Compound; System; Theory; Density of states within about 0.2 eV of the Fermi level [states/eV per atom]
Zr2Ge; thin (100)-oriented layer, ~8 Å thick, outermost Ge replaced by Si; HSE06; 0.844